Calculated properties

titanium disulphide [P$\bar{3}$m1, no. 164] was studied in LDA, where its mean Fermi velocity equals 3.562 10⁵ m/s.
A V$_{In}^{0}$ center (site 1 of 2) in indium(II) sulfide [P$\bar{6}$m2, no. 187] (32-atom supercell, In-rich conditions) was studied in MACE-MPA-0+D3(BJ) (machine-learned potential), where its defect formation energy equals 2.66 eV.